Simulation summary

Compound; Method; Remark; Thermochemical threshold energy at 0 K [eV]
dissociative ionization of gas-phase MoO2 by electron impact to give MoO⁺ + O + 2e⁻; r2SCAN-D4//ωB97X-D3(BJ); "not checked against measurements; a ground state's spin is unsure"; 14.23